Calculated properties

Formula	Functional	Remark	VBO (film relative to the substrate) [eV]	CBO (film relative to the substrate) [eV]
Fd-3m Si(110) on P-4m2 Ga2AsP(100) [zincblende (110)], fit 3	r2SCAN+rVV10 with dielectric-dependent hybrid r2SCAN band edges	this method missed its lab check	0.11	-0.62